{"compound": "Mo2 W1", "space_group": "C2/m, No. 12", "system": "[010]–[001] shear strain: +5.4%", "method": "DFT (PBEsol)", "density of states within about 0.2 eV of the Fermi energy [states/eV per atom]": 0.563, "energy relative to the unstrained structure [meV/atom]": 21.41, "stress in shear [GPa]": 8.024}
{"compound": "Re1 S3 Te1 V1", "space_group": "P3m1, No. 156", "method": "PBE+D3(BJ)", "density of states within about 0.2 eV of the Fermi energy [states/eV per atom]": 0.705, "spin polarization near the Fermi level [%]": -28.25, "largest atomic spin magnetic moment [μB]": 0.601}
{"compound": "Mn1 O6 Sr2 Ti1", "space_group": "P4/mmm, No. 123", "system": "-1% uniaxial deformation along [100]", "method": "DFT-LDA", "remark": "not the ground state; doubtful", "density of states within about 0.2 eV of the Fermi energy [states/eV per atom]": 0.114, "spin polarization near the Fermi level [%]": 85.89}
{"compound": "NbB2", "space_group": "P6/mmm", "system": "on the lattice of ZrB2", "method": "DFT (r2SCAN)", "density of states within about 0.2 eV of the Fermi energy [states/eV per atom]": 0.410, "mean Fermi velocity ⟨v_F⟩ [10⁵ m/s]": 7.456}
{"compound": "Co2 Ni1 Si6", "space_group": "P-3m1, No. 164", "system": "[1-100]–[11-20] shear strain: +5.4%", "method": "DFT (r2SCAN)", "density of states within about 0.2 eV of the Fermi energy [states/eV per atom]": 0.223}
{"compound": "MoReTe4", "system": "sheet", "method": "DFT-LDA", "density of states within about 0.2 eV of the Fermi energy [states/eV per atom]": 0.364}
{"compound": "damiaoite (PtIn2)", "method": "LAK", "density of states within about 0.2 eV of the Fermi energy [states/eV per atom]": 0.379, "mean Fermi velocity ⟨v_F⟩ [10⁵ m/s]": 11.47}
{"compound": "Ga2SbP2As", "space_group": "Imm2", "method": "PBE+D3(BJ)", "density of states within about 0.2 eV of the Fermi energy [states/eV per atom]": 0.140}
{"compound": "C1 Cr1 N1 Nb1", "space_group": "P3m1, No. 156", "method": "DFT (PBEsol)", "density of states within about 0.2 eV of the Fermi energy [states/eV per atom]": 0.235, "mean Fermi velocity ⟨v_F⟩ [10⁵ m/s]": 2.606}
{"compound": "Heusler compound CrRu2Si", "method": "DFT (PBEsol)", "remark": "not the ground state; doubtful", "density of states within about 0.2 eV of the Fermi energy [states/eV per atom]": 0.377, "spin polarization near the Fermi level [%]": 96.45}
{"compound": "Fe5 Ni1", "space_group": "P-6m2, No. 187", "method": "DFT (PBEsol)", "density of states within about 0.2 eV of the Fermi energy [states/eV per atom]": 1.334, "spin polarization near the Fermi level [%]": 8.03, "largest atomic spin magnetic moment [μB]": 1.045}
{"compound": "Pt", "space_group": "Im-3m", "method": "PBE+SOC", "density of states within about 0.2 eV of the Fermi energy [states/eV per atom]": 1.029, "mean Fermi velocity ⟨v_F⟩ [10⁵ m/s]": 5.746}
{"compound": "ordered Hf0.5Zr0.5C", "space_group": "R-3m, No. 166", "system": "(11-20)-plane biaxial strain: +1.6%", "method": "DFT (PBEsol)", "density of states within about 0.2 eV of the Fermi energy [states/eV per atom]": 0.152, "mean Fermi velocity ⟨v_F⟩ [10⁵ m/s]": 5.888, "energy relative to the unstrained structure [meV/atom]": 10.37, "avg. in-plane stress (+ = tension) [GPa]": 8.207}
{"compound": "Al2 Ni5 Pt1", "space_group": "R-3m, No. 166", "method": "DFT-LDA", "remark": "doubtful", "density of states within about 0.2 eV of the Fermi energy [states/eV per atom]": 0.765}
{"compound": "C1 Hf1 N1 Ta1", "space_group": "P3m1, No. 156", "method": "DFT-LDA", "density of states within about 0.2 eV of the Fermi energy [states/eV per atom]": 0.201, "mean Fermi velocity ⟨v_F⟩ [10⁵ m/s]": 4.887}
{"compound": "Ni2 Pt1 Si4 Ti1", "space_group": "Pm, No. 6", "system": "(001) plane strained biaxially by +1.6%, remaining dimensions unchanged", "method": "DFT (r2SCAN)", "density of states within about 0.2 eV of the Fermi energy [states/eV per atom]": 0.317}